Simulation summary

At the PBEsol level, kalsilite (KAlSiO$_4$) in P6$_3$, No. 173 (+2% (0001) biaxial strain, out-of-plane dimension fixed) shows an E$_{strain}$ of 3.755 meV per atom and a mean biaxial stress (tension positive) of 2.289 GPa.

According to MACE-MPA-0 (machine-learned potential), pyrochlore AgTaO$_3$ in Fd$\bar{3}$m, No. 227 (+2.4% equibiaxial strain in (110)) has an E$_{strain}$ of 12.16 meV per atom and a mean biaxial stress (tension positive) of 5.464 GPa.

At the PET-MAD-S 1.6 (machine-learned potential) level, the sodium barium lutetium selenide Na$_3$BaLuSe$_4$ in P$\bar{4}$3m, No. 215 (+1% [001] uniaxial strain) shows an E$_{strain}$ of 0.250 meV per atom and a uniaxial normal stress (compression negative) of 0.235 GPa.

According to MACE-MPA-0 (machine-learned potential), the cobalt platinum nickel silicide Co$_2$Pt$_5$NiSi$_8$ in Cm, No. 8 (+2% [100] uniaxial strain) has an E$_{strain}$ of 2.709 meV per atom and a uniaxial normal stress (compression negative) of 3.132 GPa.

At the rigid-ion Morse (force field) level, Mg$_2$SnGeO$_6$ in R3, No. 146 (-1% [11$\bar{2}$0] uniaxial strain) shows an E$_{strain}$ of 0.845 meV per atom and a uniaxial normal stress (compression negative) of -2.558 GPa.

According to PET-MAD-S 1.6 (machine-learned potential), a sheet of HfTaSSe3 (-1.6% biaxial strain in its plane) has an E$_{strain}$ of 5.612 meV per atom and an average in-plane stress (tensile positive) of -1.502 N/m.

According to PET-OMat-S (machine-learned potential), PbSnSSe in Pmm2, No. 25 (-1.5% equibiaxial strain in (001)) has an E$_{strain}$ of 3.007 meV per atom and a mean biaxial stress (tension positive) of -1.121 GPa.

According to r2SCAN+D3(BJ), WMoSe$_2$Te$_2$ in P$\bar{6}$m2, No. 187 (+1.5% (0001) biaxial strain, out-of-plane dimension fixed) has an E$_{strain}$ of 5.899 meV per atom and a mean biaxial stress (tension positive) of 2.792 GPa.

According to PET-MAD-S 1.6 (machine-learned potential), Ti$_2$Ni intermetallic in Fd$\bar{3}$m, No. 227 (+1.2% [001] uniaxial strain) has an E$_{strain}$ of 0.483 meV per atom and a uniaxial normal stress (compression negative) of 0.904 GPa.

According to r2SCAN+rVV10, Sn$_4$C$_3$Ge in R3m, No. 160 (+2.4% equibiaxial strain in (0001)) (remark: doubtful) has an E$_{strain}$ of 13.40 meV per atom.

At the PBE level, the scandium indium nitride Sc$_5$In$_2$N$_7$ in R$\bar{3}$m, No. 166 (+2.25% equibiaxial strain in (0001)) (remark: doubtful) shows an E$_{strain}$ of 15.47 meV per atom.

At the PBEsol level, MnFe$_2$Pd$_4$Ni$_5$ intermetallic in P4mm, No. 99 (-2.4% equibiaxial strain in (110)) (remark: doubtful) shows an E$_{strain}$ of 16.86 meV per atom.

According to PET-MAD-S 1.6 (machine-learned potential), the hafnium molybdenum carbide Hf$_2$Mo$_3$C$_5$ in R$\bar{3}$m, No. 166 (+2% equibiaxial strain in (0001)) has an E$_{strain}$ of 14.53 meV per atom and a mean biaxial stress (tension positive) of 10.51 GPa.

According to PET-OMAD-S (machine-learned potential), TaW3Si3Ge in Pmm2 (-2.4% biaxial strain in the (100) plane) has an E$_{strain}$ of 15.05 meV per atom and a mean biaxial stress (tension positive) of -6.883 GPa.

At the PET-OMAD-S (machine-learned potential) level, the gold indium antimonide Au$_2$In$_3$Sb in R3m, No. 160 (-2.25% (0001) biaxial strain, out-of-plane dimension fixed) shows an E$_{strain}$ of 12.33 meV per atom and a mean biaxial stress (tension positive) of -3.758 GPa.

According to MACE-MPA-0 (machine-learned potential), Fe$_3$Co$_2$ intermetallic in Fmmm, No. 69 (+2% equibiaxial strain in (100)) has an E$_{strain}$ of 5.510 meV per atom and a mean biaxial stress (tension positive) of 3.881 GPa.

According to GFN1-xTB (tight binding), a sheet of ZrPtS4 (+0.8% uniaxial strain along a shortest lattice vector) has an E$_{strain}$ of 0.408 meV per atom and a uniaxial stress (tension positive) of 0.433 N/m.

According to LDA, ordered Sn$_{0.5}$Ge$_{0.25}$Si$_{0.25}$ in P3m1, No. 156 (+2% [0001] uniaxial strain) (remark: doubtful) has an E$_{strain}$ of 3.472 meV per atom.

At the PET-OMat-S (machine-learned potential) level, Cu2O in Pn-3m (-1.5% biaxial strain in the (001) plane) shows an E$_{strain}$ of -0.610 meV per atom and a mean biaxial stress (tension positive) of 0.308 GPa.

According to PBEsol, the indium gallium scandium nitride InGa$_2$ScN$_4$ in P3m1, No. 156 (+0.5% [0001] uniaxial strain) has an E$_{strain}$ of 0.214 meV per atom and a uniaxial normal stress (compression negative) of 1.113 GPa.

At the SevenNet-l3i5 (machine-learned potential) level, Mn$_2$Pd$_3$Ag$_3$ intermetallic in I4mm, No. 107 (+0.75% [001] uniaxial strain) shows an E$_{strain}$ of 0.201 meV per atom and a uniaxial normal stress (compression negative) of 0.543 GPa.

At the PBE level, ordered InAs$_{0.5}$P$_{0.5}$ in P$\bar{4}$m2, No. 115 (-2% [001] uniaxial strain) shows an E$_{strain}$ of 1.531 meV per atom and a uniaxial normal stress (compression negative) of -0.887 GPa.

According to rigid-ion Morse (force field), rutile-type ZrO2 in P42/mnm (-2.4% biaxial strain in the (100) plane) has an E$_{strain}$ of 14.95 meV per atom and a mean biaxial stress (tension positive) of -7.843 GPa.

According to PBEsol, BeGeCTe in I2$_1$2$_1$2$_1$, No. 24 (-0.8% [100] uniaxial strain) has an E$_{strain}$ of 0.329 meV per atom and a uniaxial normal stress (compression negative) of -0.663 GPa.